Computed values

## HfBaN2 (#129)
optB88-vdW results
volume: 18.1 Å³ per atom

## K2HgSiSe4 (I-42m)
DFT-PBEsol results
volume: 26.6 Å³ per atom